DFT results

Crystal  Space group  System  Theory  Remark  Energy of formation [eV]
monoclinic Cd$_3$SeTe$_2$  C2  neutral Te-site vacancy (V$_{\mathrm{Te}}$), 24-atom supercell, elemental reference states  DFT (PBE)  doubtful: it includes the strain energy of another functional's geometry  1.68
trigonal Ga$_4$Te$_3$Se  P3m1  neutral Se on the Ga site (Se$_{\mathrm{Ga}}$) (site 4 of 4), (0001) biaxial strain ε = +2.25%, 32-atom cell, relative to the pure elements  MACE-MPA-0+D3(BJ) (machine-learned potential)  -  1.32
orthorhombic Mo$_2$WNbS$_8$  Pmm2  neutral H interstitial defect (H$_{\mathrm{i}}$), 24-atom supercell, elemental reference states  rev-vdW-DF2  -  -0.17
orthorhombic GaIn$_3$PSb$_3$  Pmm2  neutral Ga-site vacancy (V$_{\mathrm{Ga}}$), 32-atom supercell, elemental reference states  MACE-MPA-0 (machine-learned potential)  -  1.16
monoclinic Ga$_2$InSc$_3$N$_6$  Cm  neutral In on the Sc site (In$_{\mathrm{Sc}}$) (site 2 of 3), 24-atom supercell, elemental reference states  rev-vdW-DF2  doubtful: it includes the strain energy of another functional's geometry  4.90
tetragonal Sn$_3$Zn$_2$HgP$_6$  P$\bar{4}$m2  neutral Sn-site vacancy (V$_{\mathrm{Sn}}$) (site 2 of 2), 24-atom supercell, elemental reference states  DFT (PBEsol)  doubtful: it includes the strain energy of another functional's geometry  4.42
zinc-blende AlAs  F-43m  neutral Al-on-As antisite, 32-atom cell, Al-rich  optB88-vdW  doubtful: it includes the strain energy of another functional's geometry  2.51
monoclinic AlIn$_5$N$_2$Sb$_4$  Pm  neutral Sb-site vacancy (V$_{\mathrm{Sb}}$) (site 1 of 4), 24-atom supercell, elemental reference states  DFT (PBE)  -  1.34